Computed values

Crystal	Space group	System	Theory	Unrelaxed formation energy [eV]	Change of net moment [μB]
SRO327	I4/mmm	neutral vacancy on the Ru sublattice (V(Ru)), Ru-rich	r²SCAN	4.46	1.5